Simulation summary

MnFe2Ni3 (Amm2), (010) surface, 6.9 Å film by GGA-PBEsol -> ⟨dNN⟩ 2.409 Å, separation of the film's two opposite outermost atomic planes 5.488 Å, shortest interatomic distance 2.367 Å
(100) SrFe2NAs surface (Cmcm), 3.9 Å thick film by GGA-PBEsol -> ⟨dNN⟩ 1.996 Å, separation of the film's two opposite outermost atomic planes 2.481 Å, shortest interatomic distance 1.676 Å
orthorhombic LaYO3 (Pnma), (001) surface, 5.8 Å film by HSE -> ⟨dNN⟩ 2.214 Å, separation of the film's two opposite outermost atomic planes 4.448 Å, shortest interatomic distance 2.155 Å
(110) YHf4Ru5 surface (P4/mmm), 6.9 Å thick film by r²SCAN -> ⟨dNN⟩ 2.729 Å, separation of the film's two opposite outermost atomic planes 5.171 Å, shortest interatomic distance 2.645 Å
(100) SrLaSi4 surface (I-4m2), 6.6 Å thick film by r²SCAN -> ⟨dNN⟩ 2.579 Å, separation of the film's two opposite outermost atomic planes 4.434 Å, shortest interatomic distance 2.309 Å
(11-20) B2PSb surface (R3m), 5.2 Å thick film by r²SCAN -> ⟨dNN⟩ 2.039 Å, separation of the film's two opposite outermost atomic planes 4.237 Å, shortest interatomic distance 1.885 Å
(0001) MoPt3Ni3 surface (P63/m), 4.3 Å thick film by r²SCAN -> ⟨dNN⟩ 2.473 Å, separation of the film's two opposite outermost atomic planes 2.187 Å, shortest interatomic distance 2.412 Å
Ni3Te2Se4 (C2/m), (110) surface, 7.2 Å film by r²SCAN -> ⟨dNN⟩ 2.345 Å, separation of the film's two opposite outermost atomic planes 6.478 Å, shortest interatomic distance 2.235 Å
(100) RhPt8Pd2 surface (C2/m), 13.6 Å thick film by r²SCAN -> ⟨dNN⟩ 2.707 Å, separation of the film's two opposite outermost atomic planes 12.82 Å, shortest interatomic distance 2.675 Å
(110) Nb8In surface (I4/mmm), 20.8 Å thick film by r²SCAN -> ⟨dNN⟩ 2.812 Å, separation of the film's two opposite outermost atomic planes 18.71 Å, shortest interatomic distance 2.742 Å
(001) TiRuO4 surface (P21/c), 4.9 Å thick film by r²SCAN -> ⟨dNN⟩ 1.850 Å, separation of the film's two opposite outermost atomic planes 3.898 Å, shortest interatomic distance 1.821 Å
HfZr3S6 (C2/m), (010) surface, 21.3 Å film by r²SCAN -> ⟨dNN⟩ 2.520 Å, separation of the film's two opposite outermost atomic planes 19.96 Å, shortest interatomic distance 2.450 Å
Sr2Ir, (110) film, about 8 Å thick, with Rh for the outermost Ir by GGA-PBEsol -> ⟨dNN⟩ 3.032 Å, thickness between the outermost atoms 5.145 Å, separation between a replacement atom and the closest atom in the rest of the thin film 2.984 Å
UWC2 (Pnma), (001) surface, 16.5 Å film by r²SCAN -> ⟨dNN⟩ 2.157 Å, separation of the film's two opposite outermost atomic planes 15.83 Å, shortest interatomic distance 1.985 Å
(100) ScPt2Si2 surface (P4/nmm), 9.7 Å thick film by r²SCAN -> ⟨dNN⟩ 2.485 Å, separation of the film's two opposite outermost atomic planes 8.511 Å, shortest interatomic distance 2.314 Å
(010) Y3Co2Sn3 surface (C2/m), 4.3 Å thick film by r²SCAN -> ⟨dNN⟩ 2.634 Å, separation of the film's two opposite outermost atomic planes 3.145 Å, shortest interatomic distance 2.489 Å
(010) ordered Mg0.5Zn0.5Se0.75Te0.25 surface (Cm), 4.2 Å thick film by HSE -> ⟨dNN⟩ 2.444 Å, separation of the film's two opposite outermost atomic planes 3.410 Å, shortest interatomic distance 2.383 Å
(110) FeCo5Al4 surface (P4/mmm), 8.0 Å thick film by GGA-PBEsol -> ⟨dNN⟩ 2.395 Å, separation of the film's two opposite outermost atomic planes 6.248 Å, shortest interatomic distance 2.325 Å
LaPtAuAl2, slab model of the (100) surface, ca. 9 Å thick, in the ordered crystal's own setting, outermost Al sites occupied by Ga by GGA-PBEsol -> ⟨dNN⟩ 2.631 Å, thickness between the outermost atoms 6.897 Å, separation between a replacement atom and the closest atom in the rest of the thin film 2.522 Å
(110) Ti2Pd3Ag surface (P4/mmm), 8.0 Å thick film by GGA-PBEsol -> ⟨dNN⟩ 2.658 Å, separation of the film's two opposite outermost atomic planes 6.063 Å, shortest interatomic distance 2.577 Å
(110) CaIrB surface (C2/m), 10.9 Å thick film by r²SCAN -> ⟨dNN⟩ 2.302 Å, separation of the film's two opposite outermost atomic planes 9.266 Å, shortest interatomic distance 1.947 Å